First-principles data

Crystal, Symmetry, Case, Functional, out-of-plane strain ε_⊥ for the (0001) orientation [%]
NiMoO3, R-3, -2% biaxial strain in the (0001) plane, DFT (r2SCAN), 1.784
LiCaRuGa₃, R3m, +0.75% biaxial strain in the (0001) plane, DFT (r2SCAN), -0.450